First-principles data

- Y3In4AlN8 (space group C222), +3% uniaxial strain along [100]: MACE-MPA-0+D3(BJ) (machine-learned potential) energy relative to the unstrained structure 7.379 meV atom⁻¹, uniaxial stress (tension positive) 5.861 GPa